Computed values

formula  symmetry  system  functional  remark  result
ZnBe4Se5  C2  (21-1) surface  r²SCAN+rVV10  -  surface energy 0.7 J/m2
Pt₃GaSi₅(101)  Imm2  -  r2SCAN  -  surface energy 0.9 J/m2
K2Zn2PdO4  Pbam  -  r2SCAN  -  volume 19 Å³/atom
MgSi₄C₄O  P3m1  -  r²SCAN+rVV10  -  calculated least direct gap 2.98 eV
La2Zr2O5Se2  I4/mmm  -  r2SCAN  -  shear modulus 51 GPa; Young's modulus 132 GPa
Co₃Ni₁₂Bi  P4/mmm  -  r2SCAN  -  largest atomic moment 2.10 μB; magnetisation 0.88 T; size of the spin polarisation at Fermi level 73 %; lead of parallel spins over the best other order 18 meV per magnetic atom
Zn₁₅SnTe₁₆  I4̄3m  -  HSE06  -  calculated band gap 1.2 eV
alpha-NaFeO2-type KBiSe₂  -  -  G0W0 from r²SCAN (with r²SCAN's spin-orbit coupling added)  -  calculated least direct gap by G0W0 with spin-orbit coupling 1.72 eV; calculated excess of the least direct gap over the band gap by G0W0 with spin-orbit coupling 0.30 eV
CsSc13Hf6S32  P2/m  -  r²SCAN+rVV10  -  bulk modulus 23 GPa
VWO₄  Pbcn  -  r2SCAN  -  bulk modulus 237 GPa
Ti₂W₃N₅  Amm2  -  r2SCAN  -  shear modulus 253 GPa; Young's modulus 617 GPa
CsLi₃Ba₃Pt₃  P4/nmm  -  r²SCAN+rVV10  the magnetic order is undecided  net magnetic moment 0.0 μB/atom
Nb₃Mo₁₈Tc₄S₄₇  Cm  -  r²SCAN+rVV10  -  density 4.93 g/cm³; energy above competing phases 66 meV/atom; cohesive energy 5.10 eV/atom
NaLiO  Pnma  -  r2SCAN  -  shear modulus 33 GPa; Young's modulus 80 GPa
Sc₃CoGa₂  P4/mmm  -  r2SCAN  -  largest atomic moment 1.50 μB; magnetisation 0.00 T; size of the spin polarisation at Fermi level 0.00 %; lead of parallel spins over the best other order -9 meV per magnetic atom
RbReF₆  R3̄  -  r2SCAN  the magnetic order is undecided  net magnetic moment 0.2 μB/atom
Ca2SeS  P63/mmc  -  HSE06  -  calculated least direct gap 3.90 eV; calculated band gap with spin-orbit coupling 2.93 eV
Sr4HfTi2O10  Cmce  -  HSE06  -  calculated least direct gap 3.48 eV; calculated band gap with spin-orbit coupling 3.40 eV; density 5.87 g/cm³; energy above competing phases 13 meV/atom
ScAu2Ga  Cmcm  -  r2SCAN  -  calculated band gap 0.0 eV
RbBa₄O₄  P4/nmm  -  r2SCAN  -  bulk modulus 23 GPa
Na₂YRu₄P₄  I4/mmm  face: (0 0 1)  r2SCAN  -  share of the equilibrium shape on {001} 65 %
KAgSnTe2  Pnma  -  r²SCAN+rVV10  -  density 5.54 g/cm³; energy above competing phases 22 meV/atom; cohesive energy 3.03 eV/atom
Sr₄GeTe₂  I4̄2d  -  r²SCAN+rVV10  -  density 4.73 g/cm³; energy above competing phases 39 meV/atom; cohesive energy 3.81 eV/atom
Rb₂CeO₃  C2/m  -  r2SCAN  -  calculated band gap 2.5 eV